## BaCu₃O₄ in Cmmm, #65, (001) facet
PET-MAD, on structures that it relaxed and DFT didn't results
remark: on (001), next to Cu and O
barrier to splitting gaseous H2 by a learned potential, which relaxed the structures: 1.36 eV
barrier to splitting adsorbed H2 by a learned potential, which relaxed the structures: 1.46 eV
transition-state energy for splitting H2 by a learned potential, which relaxed the structures: 1.36 eV
energy of H2's fragments side by side by a learned potential, which relaxed the structures: 1.26 eV

## LuU2O2Se3 in I4/mmm, (001) surface
PET-MAD, on structures that it relaxed and DFT didn't results
remark: on the LuSe side of (001), next to Lu
barrier to splitting gaseous H2 by a learned potential, which relaxed the structures: 0.525 eV
transition-state energy for splitting H2 by a learned potential, which relaxed the structures: 0.52 eV
energy of H2's fragments side by side by a learned potential, which relaxed the structures: -1.50 eV

## HfPd12Pb3 in P4/mmm, (001) surface
PET-MAD, on structures that it relaxed and DFT didn't results
remark: on the Pd side of (001), with the saddle 0.07 eV below the gas
barrier to splitting gaseous H2 by a learned potential, which relaxed the structures: 0.00 eV

## FeGa in P4/mmm, #123, (101) facet
PET-MAD, on structures that it relaxed and DFT didn't results
remark: on (101), next to Fe and Ga
barrier to splitting gaseous H2 by a learned potential, which relaxed the structures: 0.06 eV
transition-state energy for splitting H2 by a learned potential, which relaxed the structures: 0.06 eV